| compound | space group | functional | average Al-site bond length (8 nearest neighbors) [Å] |
|---|---|---|---|
| IrPt3Al4 | Pm, No. 6 | DFT (PBEsol) | 2.684 |